Task: estimate the r2SCAN+rVV10 result for BiMnMoTe₄ (R3m).
Answer: net magnetization 0.0 μB/atom